DFT results

| crystal | symmetry | case | method | electron affinity [eV] |
|---|---|---|---|---|
| (010)-oriented orthorhombic In3Ga2PSb4 surface | Imm2, orthorhombic | 8.8 Å thick layer | hybrid DFT (HSE06) | 4.17 |
| (10-11)-oriented trigonal MgZn2N2 surface | P-3m1, trigonal | 7.7 Å thick layer | PBEsol+D3 | 3.30 |
| orthorhombic ZnTeMoO6 | P21212, orthorhombic | two-dimensional (2D) nanosheet, layer count 2 | TM | 4.67 |
| (11-20)-oriented rhombohedral PbSnTe2 surface | R-3m, rhombohedral | 4.5 Å thick layer | SCAN | 3.68 |
| ZnMoO4 | P2/c | (110) surface, 10.8 Å film | TASK | 5.21 |
| Cs3K2AuAs2 | - | (11-20)-cut slab, slab thickness of about 9 Å, indexed in the ordered cell, Au atoms nearest the surface replaced with In | HISS+SOC | 2.42 |
| SrTiN2 | - | (100) film, about 10 Å thick | DFT (PBEsol) | 2.23 |
| (001)-oriented orthorhombic Sc2TiO5 surface | Cmcm, orthorhombic | 10.0 Å thick layer | DFT (PBEsol) | 3.95 |